First-principles data

gaseous Be(NEtMe)2 by PBE0-D3(BJ) -> dipole moment μ 0.24 D, energy of the highest occupied molecular orbital -6.00 eV, calculated ε_LUMO − ε_HOMO 5.79 eV, ZPE 584.9 kJ mol⁻¹, standard entropy S° at 298 K 451 J/(mol K), calculated harmonic wavenumber of the strongest IR absorption band 2970 cm^-1